[rev-vdW-DF2] Mo self-diffusion along the coincidence interface of Mo(110) with two sheets of graphene, matched at 16:22 surface cells, rotated by 6.2°, graphene strained by -0.1% and -2.6% (remark: the same calculation in r2SCAN missed its lab check; an idealized interface): E_m(V_Mo) along [-111] = 1.57 eV, E_m(V_Mo) along [1-12] = 1.57 eV, migration energy of the Mo self-interstitial atom (SIA) in the [-111] direction = 0.76 eV, migration energy of the Mo self-interstitial atom (SIA) in the [1-12] direction = 0.76 eV